Computed values

Formula & Space group & Method & Result & lab value \\
\hline
α-Zn3P2 & - & HSE06 & computed Eg (direct) 1.17 eV; theoretical density 4.58 g/cc & band gap 1.5 eV (300 K, direct), density 4.55 g/cm³ (tetragonal, 286 K) \\
SrMoO4 & P21/c & r2SCAN+U & computed Eg (direct) 4.61 eV & - \\
monoclinic La6O6(O2)5 & C2/m & HSE06 & computed Eg (direct) 1.29 eV & - \\
rhombohedral tungsten oxide (WO3) & R3m & HSE06 & computed Eg (direct) 4.47 eV & WO3 (P21/c): smallest direct gap 3.5 eV (direct optical gap, photoelectrochemical) \\